First-principles data

Q: What does ωB97M-V//ωB97X-D3(BJ) give for the gas-phase dissociation RuMe(CO)2⁺ → Ru(CO)2 + CH3⁺ (remark: not checked against measurements)?
A: The dissociation energy at 0 K is 4.90 eV.

Task: estimate the HSE06-D3(BJ)//r2SCAN+rVV10 result for the etch step (*Ge)2(*GeCl)SiCl + HCl(g) → (*Ge)(*GeCl)SiCl2 + *GeH (HCl breaking the Si-Ge back bond; Ge in place of three of the site's Si neighbours) on (100) silicon with a 2×1 dimer reconstruction and every dimer atom singly Cl-terminated (1.18 nm² slab model) (remark: its k-points omit Γ, so the gap may be too wide).
Answer: calculated band gap of the thin slab before the reaction step, including surface states 1.95 eV, slab HOMO energy vs. vacuum before the reaction step -6.55 eV, lowest unoccupied level of the slab relative to the vacuum level before reaction -4.60 eV, calculated energy gap E_g of the thin slab with its surface states at the transition state 1.95 eV and calculated energy gap E_g of the thin slab with its surface states after reaction, before product desorption 2.03 eV